Calculated properties

Q: What does rev-vdW-DF2 give for F substituting for one Pd atom at a depth of 4.5 Å in Pd(111)?
A: The z(F) − z(top atoms of clean surface) is -4.70 Å, the off-site displacement of F is 0.20 Å, the r(F–nearest Pd) is 2.60 Å, the q$_{Bader}$(F) is -0.65 e and the max. host atom displacement is 0.06 Å.

Task: estimate the rev-vdW-DF2 on r2SCAN+rVV10 geometries result for a single Hf atom on freestanding monolayer h-BN with a single B vacancy whose 3 rim atoms are exchanged for O (remark: the same calculation in r2SCAN+rVV10 missed its lab check).
Answer: binding energy at the global-minimum site with respect to the free atom, positive if bound 1.99 eV, energy at the penetration transition state, referenced to the free atom 0.11 eV, most favorable site energy, adatom on the perfect sheet as reference -1.22 eV and transition-state energy for passing through the sheet, relative to an adatom on the pristine sheet 0.88 eV

Task: estimate the HSE06 result for a C–O defect pair ($\mathrm{C_{Si}}$–$\mathrm{O_{N}}$) in β-trisilicon tetranitride (space group P6$_3$/m, no. 176) (charge-state-specific ground-state geometry) (remark: not checked against measurements).
Answer: lowest eigenvalue of the elastic dipole tensor in charge state -1, with the Fermi level at the VBM (positive for lattice expansion) -12.3 eV, middle eigenvalue of the elastic dipole tensor, charge state -1, E$_F$ at the valence band maximum (positive for lattice expansion) -7.8 eV and largest principal value of the elastic dipole tensor in charge state -1 with the Fermi level at the VBM (positive for lattice expansion) 3.1 eV

Task: estimate the ωB97M-V//ωB97X-D3(BJ) result for gaseous Ge(CF3)⁻ (triplet, anion of: (trifluoromethyl)germanium) (remark: the singlet is spin-contaminated, so the true gap is probably about twice this).
Answer: singlet–triplet electronic energy gap (E$_S$ − E$_T$) 0.23 eV

Task: estimate the r2SCAN result for the N_O defect in a-In-Ga-Zn-O with a cation ratio of In:Ga:Zn = 4:2:3 (Fermi level at E$_c$, reference states 1/2 N$_2$ and 1/2 O$_2$, first shell of the O site before defect formation: Ga 1.82 Å, Zn 1.97 Å, Zn 2.02 Å, In 2.26 Å) (remark: a learned potential made the glass; not checked against measurements, and a related check on crystals missed; a single hole may be bound too weakly; one site in one model).
Answer: formation energy in charge state 0 4.89 eV

Q: What does r2SCAN + one-dimensional multiphonon theory with HSE06 coupling give for C on O's site in monoclinic HfO2 (space group P21/c) (on the O site with 3 Hf neighbours at a mean 2.08 Å, net spin 0 μB at charge +2 and 1 μB at charge +1, in a metastable form at charge +2) (remark: one charge is never the lowest (negative U); the spin is unsure; a lower electronic state was found; the host also self-traps holes; such values missed their lab check badly, and real capture can be far faster)?
A: The direct non-radiative multiphonon capture cross-section for holes at 300 K, defect initially in charge state +1 is 2.8e-19 cm².

Task: estimate the r2SCAN+rVV10 result for methoxo(methyl)bis(methylcyclopentadienyl)hafnium adsorbed on amorphous Al$_2$O$_3$ with 7.2×10¹⁴ OH/cm² (in-plane cell area 2.22 nm²) (remark: includes a rearrangement of the surface; one patch of a glass that a learned potential made; the slab has a lower form).
Answer: change in the cell's dipole moment on adsorption (positive if its positive end points outward) 0.35 e Å, ΔZPE for adsorption 0.17 eV and harmonic adsorption entropy at 250 °C and 1 bar -284 J/(mol K)

Q: What does r2SCAN give for the (41$\bar{5}$3) twinning boundary in the WC-type phase of MoP?
A: The min. Mo-Mo interatomic distance, d$_{min}$ is 2.82 Å, the nearest-neighbour Mo–P spacing (minimum) is 2.36 Å and the min. P-P interatomic distance, d$_{min}$ is 2.22 Å.

Q: What does r2SCAN give for an H atom (of a hydroxyl; nearest O at 0.967 and 2.45 Å; its O has Ga at 1.94 Å (which has 5 O), Zn at 2.05 Å (5 O)) at interstitial H (charge -1; as a hydroxyl; nearest metals Zn at 2.4 Å, Ga at 2.4 Å, Ga at 2.8 Å, Ga at 3.4 Å and Ga at 3.6 Å) in amorphous InGaZnO$_4$ quenched at 270 K/ps (remark: such values missed their lab check, which had only other elements; a learned potential made the glass; metals trap two of the electrons, and in HSE06 such forms are almost never as stable as charge +1; includes a lasting rearrangement of the glass)?
A: The NQCC C_Q for ²H is 0.299 MHz and the quadrupolar asymmetry parameter η$_Q$ is 0.05.

Q: What does r2SCAN give for an O atom (bonded to 1 Ga and 2 Zn; 3.19 Å from the defect) at an O vacancy (charge +2; the missing O was bonded to 3 Ga; nearest metals Ga at 1.9 Å, Ga at 1.9 Å, Ga at 2.4 Å, Zn at 2.7 Å and Zn at 3.1 Å) in a-InGaZnO (In:Ga:Zn = 1:3:2) (remark: not checked against measurements; a learned potential made the glass; without the cell's charged background, about 0.2 eV higher per unit of positive charge; with the core hole its sign may differ)?
A: The initial-state contribution to the O 1s binding energy shift from the average over O atoms in the defect-free film is -0.30 eV and the O 1s BE shift (initial state only, same atom, defective minus pristine) is 0.13 eV.

Q: What does r2SCAN molecular dynamics give for the recoil ejection of OH from the surface of α-quartz SiO2(10-10) with 7.6 vicinal silanols per nm² (recoil group: whole OH, direction: outward normal, surface attachment: 1 O-Si bond, depth of group's O below highest atom: 0.01 Å, cell: 1.31 nm², temperature: 0 K) (remark: not checked against measurements)?
A: The estimated asymptotic outward kinetic energy of OH for an initial recoil energy of 7.778 eV is 0.35 eV and the estimated asymptotic outward kinetic energy of OH for an initial recoil energy of 9.24 eV is 2.00 eV.

Task: estimate the r2SCAN result for Cu at the symmetric tilt GB in hcp Ru with boundary plane (10$\bar{1}$3) and tilt axis [1$\bar{2}$10] (substituted for Ru, areal solute concentration 4.5 atoms/nm²).
Answer: nearest-neighbour Cu–Ru spacing (minimum) 2.49 Å, min. Cu-Cu interatomic distance, d$_{min}$ 2.70 Å, Bader charge on the copper solute 0.06 e and change in grain boundary normal expansion with respect to the clean boundary -0.06 Å

Task: estimate the PBE0-D3(BJ)//ωB97X-D3(BJ) result for the gas-phase dissociative electron attachment e⁻ + NMe2Pr → CH2NMe2⁻ + C2H5 (parent molecule: N,N-dimethylpropylamine) (remark: not checked against measurements).
Answer: thermochemical onset at 0 K 3.65 eV

Task: estimate the r2SCAN result for a Zn atom (bonded to 4 O and 1 H; to 5 O without the defect; 1.92 Å from the defect) at an O vacancy holding one H (charge -1; as H on metal; the missing O was bonded to 1 In and 2 Ga; nearest metals In at 1.6 Å, Ga at 1.7 Å, Ga at 2.0 Å, Zn at 3.4 Å and In at 3.8 Å) in a-InGaZnO (In:Ga:Zn = 1:2:1) (remark: such values missed their lab check; a learned potential made the glass; metals trap two of the electrons, and in HSE06 such forms are almost never as stable as charge +1).
Answer: ⁶⁷Zn NQCC (C_Q) 29.5 MHz and quadrupolar asymmetry parameter η$_Q$ 0.59

Q: What does CCSD(T)//ωB97X-D3(BJ) give for the gas-phase dissociative ionization e⁻ + C2H3F → C2H3⁺ + F + 2 e⁻ (parent molecule: fluoroethylene)?
A: The thermochemical onset at 0 K is 13.90 eV.

Task: estimate the ωB97X-D3(BJ) result for gaseous W(C6H6) (name: (benzene)tungsten) (remark: a ground state's spin is unsure).
Answer: Hirshfeld charge of the tungsten atom 0.13 e, Hirshfeld charge on the benzene ligand -0.13 e, W Hirshfeld spin population 1.89 and Hirshfeld spin population on the benzene ligand 0.11